First-principles data

Q: What does HSE06 on r2SCAN geometries give for a Zn atom (bonded to 4 O; 3.07 Å from the defect) at an O vacancy with one H 2.4 Å away (charge -1; as H on metal; the missing O was bonded to 1 Ga and 3 Zn; the metals nearest to the vacant site are Zn at 1.6 Å, Ga at 1.8 Å, Zn at 2.0 Å, Zn at 2.5 Å and Zn at 3.5 Å) in amorphous Ga-Zn oxide (Ga:Zn = 1:2) (remark: such values missed their lab check; a learned potential made the glass; metals trap two of the electrons, and in HSE06 such forms are almost never as stable as charge +1)?
A: The electric quadrupole interaction constant C_Q(⁶⁷Zn) is -24.8 MHz.

Q: What does r2SCAN+rVV10 give for the etch step (*N)2(*NH)SiBr + HCl(g) → (*N)2(*NH)SiCl + HBr(g) (HCl replacing Br) on β-Si₃N₄(0001) surface with 6.0 NH₂ groups and 6.0 NH groups per nm² (1.50 nm² supercell) (remark: not checked against measurements)?
A: The energy of reaction for infinitely separated reactants and products is -0.04 eV.

Task: estimate the r2SCAN-D4//ωB97X-D3(BJ) result for the gas-phase dissociative ionization e⁻ + RhCp(vtms)(CO) → RhCp(CO) + SiMe3(vinyl)⁺ + 2 e⁻ (vtms: vinyltrimethylsilane) (remark: not checked against measurements; a ground state's spin is unsure).
Answer: Eth (thermochemical, 0 K) 11.00 eV

Q: What does RPBE//r2SCAN+rVV10 give for the etch step *Ti + *OH + HCl(g) + H2O(g) → *Ti-Cl + H2O(g) + H2O(g) (HCl turning OH into H2O, with H2O as the proton's relay) on hydroxylated anatase TiO2(001), with 4.7 terminal OH per nm² (1.28 nm² cell) (remark: not checked against measurements; a barrierless path may exist; a higher saddle may lie on the way; the saddle covers only a later part of the step)?
A: The activation energy Ea, referenced to the adsorbed state is 0.52 eV.

Task: estimate the r2SCAN+rVV10 result for an MFM capacitor at V = 0 (film: Pca21 Hf₀.₅Zr₀.₅O₂ (001), both electrodes: TiN (111) with Ti termination) (8 cation planes thick, ordered alloy, rock-salt TiN strained to fit the film, abrupt single-domain model, polarization counted from cubic fluorite, with Al in place of the metal of the electrode's first plane at its top interface, polarized away from the top interface, planes counted from the interface that the polarization points away from) (remark: not checked against measurements; the film became distorted at an interface).
Answer: mean cation Bader charge q_Bader in cation plane 1 2.33 e, mean cation Bader charge q_Bader in cation plane 2 2.67 e, mean cation Bader charge q_Bader in cation plane 3 2.67 e, mean cation Bader charge q_Bader in cation plane 4 2.67 e, mean cation Bader charge q_Bader in cation plane 5 2.67 e and mean cation Bader charge q_Bader in cation plane 6 2.63 e

Q: What does RPBE give for one Co adatom on strained Ti(0001) (εxx = εyy = +3%) (remark: not checked against measurements; the adatom is metastable, as it's lower once it enters or rearranges the surface; functionals disagree on its spin)?
A: The activation energy for adatom hopping along the easiest direction is 0.207 eV.

Q: What does DFT (r2SCAN) give for an In atom (with a share of the trapped electrons; neighbours O at 2.13, 2.13 and 2.22 Å; nearest metal Ga at 2.95 Å; 1.57 Å from the defect) at an O vacancy (charge 0; the missing O was bonded to 2 In and 1 Ga; nearest metals In at 1.6 Å, Ga at 1.7 Å, In at 2.4 Å, Zn at 3.3 Å and In at 3.6 Å) in amorphous multicomponent oxide with In, Ga and Zn cations in a mole ratio of 5:1:6 (remark: such values missed their lab check, which had only other elements; a learned potential made the glass; it may ionize in a larger cell)?
A: The ¹¹⁵In quadrupolar coupling constant C_Q is 241 MHz and the asymmetry parameter η of the electric field gradient tensor is 0.60.

Q: What does harmonic transition-state theory on RPBE//rev-vdW-DF2 give for *SiCl₃CH₃ → *CH₃ + *SiCl₃ on the Si-terminated (110) facet of Mo₅Si₃ (remark: a lower path, on which other bonds change too, may exist; only an estimate, as no saddle converged)?
A: The log10 kb (s⁻¹ per site, unit coverages) at 300 °C is -2.3 and the base-10 logarithm of the reactive sticking coefficient at 300 °C is -22.4.

Task: estimate the B3LYP-D4/C-PCM result for the transition state for hydrolytic cleavage of the Hf-O bond of the Hf(OH)₃-OHf(OH)₃ cluster of HfO₂ under acid attack by H₃O⁺ in water (4 further explicit waters, etchant at 1 mol/L, hydrolysis; at this point: Hf-O breaks).
Answer: Hf(central)–O(leaving) bond length 2.985 Å and unsigned wavenumber of the imaginary mode 105 cm-1

Q: What does rev-vdW-DF2 give for CH3 adsorbed on Si-terminated PtSi(011) (axes b < a < c) precovered with 3.8 CH2CHCH2 per nm² (1.58 nm² surface supercell) (remark: this method missed its lab check on clean surfaces)?
A: The adsorption energy E_ads (negative = bound) is -2.57 eV and the E_ads − E_ads(clean surface), positive if weaker is 0.46 eV.

Task: estimate the HSE06 on r2SCAN geometries result for a Zn atom (neighbours O at 1.91, 1.96 and 2.02 Å; H at 1.67 Å; nearest metal Zn at 2.88 Å; 1.67 Å from the defect) at an O vacancy with one H 2.4 Å away (charge -1; as H on metal; the missing O was bonded to 2 In, 1 Ga and 1 Zn; the metals nearest to the vacant site are In at 1.7 Å, Ga at 1.9 Å, Zn at 2.3 Å, In at 2.6 Å and Zn at 3.4 Å) in amorphous multicomponent oxide with In, Ga and Zn cations in a mole ratio of 1:3:6 (remark: such values missed their lab check; a learned potential made the glass; it may ionize in a larger cell; metals trap two of the electrons, and in HSE06 such forms are almost never as stable as charge +1).
Answer: electric quadrupole interaction constant C_Q(⁶⁷Zn) -18.4 MHz and asymmetry parameter η of the electric field gradient tensor 0.37

Task: estimate the PBEsol on rescaled r2SCAN geometries result for an added helium atom in amorphous Ti₃₇Al₂₇C₃₆ (in one cell, at the most stable site, with nearby atoms Al 1.98, C 2.38, Ti 3.09 Å away, without zero-point energy) (remark: not checked against measurements; a learned potential made the glass).
Answer: Es at the lowest-energy site per atom, relative to gas-phase He 1.26 eV

Task: estimate the LAK on r2SCAN geometries result for an O atom (bonded to 2 In and 2 Ga at 1.94 to 2.24 Å) in amorphous multicomponent oxide with In, Ga and Zn cations in a mole ratio of 3:1:1 (defect-free quenched configuration #7) (remark: such values missed their lab check; a learned potential made the glass).
Answer: electric quadrupole coupling constant C_Q of the O-17 nucleus 1.51 MHz

Task: estimate the rev-vdW-DF2 result for an ordered monolayer of the alcohol C8H18O (R-OH → RO* + ½ H2, R = octyl) on bare Ta(110) substrate (packing density 5.21 molecules/nm², 2 per supercell).
Answer: number of gauche defects in the tails 0 per cell, average number of molecule–surface bonds 3 per molecule and mean d(O_mol–Ta_surf) 2.23 Å

Task: estimate the PBE0-D3(BJ)//ωB97X-D3(BJ) result for the reactant complex of the gas-phase silylation RhCl3 + Si2Cl6 → Rh(SiCl3)Cl2 + SiCl4 (singlet) (remark: not checked against measurements; a ground state's spin is unsure).
Answer: ΔH_298 with respect to the isolated reactants -70.6 kJ mol⁻¹

Task: estimate the HISS result for Sc on Hf's site next to a vacancy of O in HfZrO4 in Pc (on the O site with 2 Hf + 2 Zr neighbours at a mean 2.19 Å, net spin 0 μB at charge -1 and 1 μB at charge -2) (remark: the pair isn't bound at some charges; the host also self-traps holes; such values missed their lab check).
Answer: vertical photoluminescence energy for hole capture at charge -2 5.18 eV